Hf2IrAl8 in P4/mmm, no. 123, neutral O at an interstitial site, 33-atom cell, chemical potentials of the pure elements; SCAN (remark: doubtful: it includes the strain energy of another functional's geometry); ΔE_f: -3.4 eV
TaNb14Sn in P4/mmm, no. 123, neutral Ta on the Nb site (site 2 of 5), 32-atom cell, chemical potentials of the pure elements; PBEsol; ΔE_f: 0.0 eV
TaMoCo4Pt2 in Amm2, neutral Pt-on-Ta antisite, 32-atom cell, from the pure elements; r²SCAN+rVV10 (remark: doubtful: it includes the strain energy of another functional's geometry); ΔE_f: 1.6 eV
In6PSb5 in Cm, neutral In vacancy (site 5 of 6), 36-atom cell, from the pure elements; HSE06 (remark: doubtful: it includes the strain energy of another functional's geometry); ΔE_f: 3.3 eV
ordered Ta0.75Nb0.25Co3 in P-6m2, no. 187, neutral Co on the Ta site (site 2 of 2), 48-atom cell, chemical potentials of the pure elements; MACE-MPA-0 (machine-learned potential); ΔE_f: 1.7 eV
TiTaIr2 in P4/mmm, no. 123, neutral Ti vacancy, 32-atom cell, chemical potentials of the pure elements; HSE06 (remark: doubtful: it includes the strain energy of another functional's geometry); ΔE_f: 3.0 eV
NiCu7Zn4 in P-1, no. 2, neutral Zn vacancy (site 2 of 2), 24-atom cell, chemical potentials of the pure elements; AM05 (remark: doubtful: it includes the strain energy of another functional's geometry); ΔE_f: 2.1 eV
Sr3Ta2TiO9 in P-3m1, no. 164, neutral Sr vacancy (site 1 of 2), 45-atom cell, chemical potentials of the pure elements; PBEsol; ΔE_f: 1.9 eV